Calculated properties

S for Si in plane 4 (site 1, with 1 Ge and 3 Si as neighbours) at a contact of amorphous Ti0.33(Si,Ge)0.67 on Si0.5Ge0.5, sample 4 / r2SCAN (our DFT code, on VASP's structure, k points: 4) / E_seg relative to the bulk -0.44 eV / change in electron barrier height (ΔΦB,n) -0.379 eV
a Σ11(113) grain boundary in Ir with N in hole 1, in a 2-fold cell / r2SCAN (VASP, on a learned potential's structure, cutoff ev: 450, mesh ang: 32) / energy of segregation per defect 0.39 eV / EGB 0.87 J m⁻²